Computed values

| Formula | Symmetry | Theory | Resistivity times mean free path along worst axis [×10⁻¹⁶ Ω m²] |
|---|---|---|---|
| BaAg6In6 | Immm | DFT (r2SCAN) | 23.6 |
| rhombohedral SnAuMg4 | No. 166 | DFT (r2SCAN) | 16.8 |